DFT results

Crystal	Case	Method	Remark	Result
the reaction Sc(cyclo[CCHCHCHCH])Cp2* → ScCp2* + cyclo[CCHCHCHCH]* on Sc/Si-terminated ScSi(010) (axes c < a < b)	-	harmonic transition-state theory on optB88-vdW//rev-vdW-DF2	the same calculation in rev-vdW-DF2 missed its lab check on barriers; an adsorbate's ring lies on the surface, and has nearly left its metal; the saddle has no imaginary mode on a rigid slab; the barrier may be too low, as DFT didn't follow the whole path	log10 of the forward rate constant in s⁻¹ at 200 °C 3.2; log10 of the forward rate constant in s⁻¹ at 300 °C 4.9; log10 of the forward rate constant in s⁻¹ at 400 °C 6.2
reaction Zr(CH3)CpCl2* → ZrCpCl2* + CH3* on Al-terminated D023-ZrAl3(110)	-	harmonic transition-state theory on optB88-vdW//rev-vdW-DF2	the same calculation in rev-vdW-DF2 missed its lab check on barriers	log10 of the forward rate constant in s⁻¹ at 200 °C 12.4; log10 of the forward rate constant in s⁻¹ at 300 °C 12.4; log10 of the forward rate constant in s⁻¹ at 400 °C 12.5; log₁₀(k_−1/s⁻¹), reverse step, per site with θ = 1 for each reacting adsorbate, T = 300 °C 7.0
reaction Ru(hfac)2(CO)2* → Ru(hfac)(CO)2* + hfac* on Ru(0001) precovered with 3.8 NH per nm²	1.59 nm² cell, hfac: hexafluoroacetylacetonate	harmonic transition-state theory on r2SCAN+rVV10//rev-vdW-DF2	the same calculation in rev-vdW-DF2 missed its lab check on clean surfaces' barriers; DFT didn't follow the whole path; may be too fast, as any rise to the separated fragments isn't counted	log10 of the forward rate constant in s⁻¹ at 200 °C 6.1; log10 of the forward rate constant in s⁻¹ at 300 °C 7.5; log10 of the forward rate constant in s⁻¹ at 400 °C 8.5
surface reaction Ir(CH2CHCH2)3(ads) → Ir(CH2CHCH2)2(ads) + CH2CHCH2(ads) on NH-covered Ir(111) (5.6 NH per nm²)	surface cell area 1.61 nm²	harmonic transition-state theory on rev-vdW-DF2	this method missed its lab check on clean surfaces' barriers; the layer has a lower arrangement that the search missed; the search may have missed a lower arrangement of the layer; no saddle, and the path may rise further; may be too fast, as any rise to the separated fragments isn't counted	log10 of the forward rate constant in s⁻¹ at 200 °C 5.2; log10 of the forward rate constant in s⁻¹ at 300 °C 6.3; log10 of the forward rate constant in s⁻¹ at 400 °C 7.1
dissociation of Ta(CH3O)(NH3)* into Ta(CH3O)(NH2)* and H* on N-terminated ε-TaN(10-11)	-	harmonic transition-state theory on RPBE//rev-vdW-DF2	-	log10 of the forward rate constant in s⁻¹ at 200 °C 7.3; log10 of the forward rate constant in s⁻¹ at 300 °C 8.2; log10 of the forward rate constant in s⁻¹ at 400 °C 8.9; log₁₀(k_−1/s⁻¹), reverse step, per site with θ = 1 for each reacting adsorbate, T = 300 °C -4.5
H2(ads) → 2 H(ads) on Mo(110) covered with 12.5 NH nm⁻²	surface cell area 1.12 nm²	harmonic transition-state theory on RPBE//rev-vdW-DF2	-	log10 of the forward rate constant in s⁻¹ at 200 °C 8.7; log10 of the forward rate constant in s⁻¹ at 300 °C 9.0; log10 of the forward rate constant in s⁻¹ at 400 °C 9.3; log₁₀(k_−1/s⁻¹), reverse step, per site with θ = 1 for each reacting adsorbate, T = 300 °C 7.5; log10 γ (reaction probability per gas-phase collision with the surface, no blocking by the layer, 300 °C) -4.3
CH3CH2OH* dissociation to CH2CH2OH* + H* on F/Rh(111) with 9.9 F atoms/nm²	surface cell area 1.01 nm²	harmonic transition-state theory on r2SCAN+rVV10//rev-vdW-DF2	the same calculation in rev-vdW-DF2 missed its lab check on clean surfaces' barriers; the slab's lower magnetic state isn't used	log10 of the forward rate constant in s⁻¹ at 200 °C 5.6; log10 of the forward rate constant in s⁻¹ at 300 °C 6.7; log10 of the forward rate constant in s⁻¹ at 400 °C 7.5; log₁₀(k_−1/s⁻¹), reverse step, per site with θ = 1 for each reacting adsorbate, T = 300 °C 10.7
reaction HfHCp(NH)Cl* → HfCp(NH)Cl* + H* on Hf/N-terminated HfN(100)	-	harmonic transition-state theory on rev-vdW-DF2	this method missed its lab check on barriers	log10 of the forward rate constant in s⁻¹ at 200 °C 6.1; log10 of the forward rate constant in s⁻¹ at 300 °C 7.3; log10 of the forward rate constant in s⁻¹ at 400 °C 8.2; log₁₀(k_−1/s⁻¹), reverse step, per site with θ = 1 for each reacting adsorbate, T = 300 °C 10.6
the reaction Al(N(CH3)2)2I* → Al(N(CH3)2)2* + I* on Al/Cu-terminated θ-CuAl2(101)	-	harmonic transition-state theory on r2SCAN+rVV10//rev-vdW-DF2	the same calculation in rev-vdW-DF2 missed its lab check on barriers	log10 of the forward rate constant in s⁻¹ at 200 °C 6.9; log10 of the forward rate constant in s⁻¹ at 300 °C 8.0; log10 of the forward rate constant in s⁻¹ at 400 °C 8.8; log₁₀(k_−1/s⁻¹), reverse step, per site with θ = 1 for each reacting adsorbate, T = 300 °C 8.6; log10 of the reaction probability per incident gas molecule at 300 °C 0.0
decomposition of surface-bound RhCl(CO)2 to surface-bound Rh(CO)2 and Cl on Si-terminated MnP-type RhSi(011) (b < a < c) bearing a Rh precoverage of 20.2 per nm²	surface cell area 1.58 nm²	harmonic transition-state theory on r2SCAN+rVV10//rev-vdW-DF2	the same calculation in rev-vdW-DF2 missed its lab check on clean surfaces' barriers; the surface itself rearranges; an adsorbed state may be short-lived; it may split as it lands; may be too fast, as any rise to the separated fragments isn't counted	log10 of the forward rate constant in s⁻¹ at 200 °C 11.8; log10 of the forward rate constant in s⁻¹ at 300 °C 11.8; log10 of the forward rate constant in s⁻¹ at 400 °C 11.8
the reaction SiHCl3* → SiHCl2* + Cl* on Si-terminated C54-TiSi2(111) precovered with 13.2 F per nm²	1.36 nm² cell	harmonic transition-state theory on r2SCAN+rVV10//rev-vdW-DF2	the same calculation in rev-vdW-DF2 missed its lab check on clean surfaces' barriers; the surface itself rearranges; the layer rearranges into a lower form than its reference; counts from the reactant's rearranged layer; the search may have missed a lower arrangement of the layer; may include a further rebuilding of the surface; the layer is metastable; may be too fast, as any rise to the separated fragments isn't counted; further bonds break past the saddle	log10 of the forward rate constant in s⁻¹ at 200 °C -17.2; log10 of the forward rate constant in s⁻¹ at 300 °C -12.1; log10 of the forward rate constant in s⁻¹ at 400 °C -8.5
reaction Ru(EtCp)* → Ru(cyclo[C(CH2CH2)CHCHCHCH])* + H* on Al/Ru-terminated RuAl(110)	-	harmonic transition-state theory on RPBE//rev-vdW-DF2	-	log10 of the forward rate constant in s⁻¹ at 200 °C 4.6; log10 of the forward rate constant in s⁻¹ at 300 °C 5.9; log10 of the forward rate constant in s⁻¹ at 400 °C 6.9; log₁₀(k_−1/s⁻¹), reverse step, per site with θ = 1 for each reacting adsorbate, T = 300 °C 9.6
the reaction CH3C* → CH3* + C* on Ni/Si-terminated NiSi(010) (axes b < a < c)	-	harmonic transition-state theory on optB88-vdW//rev-vdW-DF2	the same calculation in rev-vdW-DF2 missed its lab check on barriers; the barrier may be too low, as DFT didn't follow the whole path	log10 of the forward rate constant in s⁻¹ at 200 °C -0.8; log10 of the forward rate constant in s⁻¹ at 300 °C 1.6; log10 of the forward rate constant in s⁻¹ at 400 °C 3.3; log₁₀(k_−1/s⁻¹), reverse step, per site with θ = 1 for each reacting adsorbate, T = 300 °C 2.2
CH2NH2(ads) → CHNH2(ads) + H(ads) on Ti5Si3(0001) with mixed Si/Ti termination	-	harmonic transition-state theory on RPBE//rev-vdW-DF2	the program warned about an electronic state; the barrier may be too low, as DFT didn't follow the whole path	log10 of the forward rate constant in s⁻¹ at 200 °C 3.2; log10 of the forward rate constant in s⁻¹ at 300 °C 5.0; log10 of the forward rate constant in s⁻¹ at 400 °C 6.2; log₁₀(k_−1/s⁻¹), reverse step, per site with θ = 1 for each reacting adsorbate, T = 300 °C -1.4
reaction Al(CH3)2Cl* → Al(CH3)2* + Cl* on Al-terminated γ-TiAl(110) precovered with 4.4 N(CH3)2 per nm²	surface cell area 1.37 nm²	harmonic transition-state theory on r2SCAN+rVV10//rev-vdW-DF2	the same calculation in rev-vdW-DF2 missed its lab check on clean surfaces' barriers; the saddle has no imaginary mode on a rigid slab; the layer rearranges into a higher form than its reference, and a lower one may exist; the slab's lower magnetic state isn't used; may be too fast, as any rise to the separated fragments isn't counted	log10 of the forward rate constant in s⁻¹ at 200 °C 1.4; log10 of the forward rate constant in s⁻¹ at 300 °C 2.8; log10 of the forward rate constant in s⁻¹ at 400 °C 3.8; log10 γ (reaction probability per gas-phase collision with the surface, no blocking by the layer, 300 °C) -9.5
Si3H8* → SiH3SiH2SiH2* + H* on F-precovered, Si-terminated Mo3Si(110) (14.8 F/nm²)	surface cell area 1.35 nm²	harmonic transition-state theory on r2SCAN+rVV10//rev-vdW-DF2	the same calculation in rev-vdW-DF2 missed its lab check on clean surfaces' barriers; the surface itself rearranges; the layer rearranges into a lower form than its reference; it may split as it lands; the layer has a lower arrangement that the search missed; counts from the reactant's rearranged layer; the top may be too high, as its layer is in a higher form than the reactant's; may include a further rebuilding of the surface	log10 of the forward rate constant in s⁻¹ at 200 °C 7.1; log10 of the forward rate constant in s⁻¹ at 300 °C 7.7; log10 of the forward rate constant in s⁻¹ at 400 °C 8.2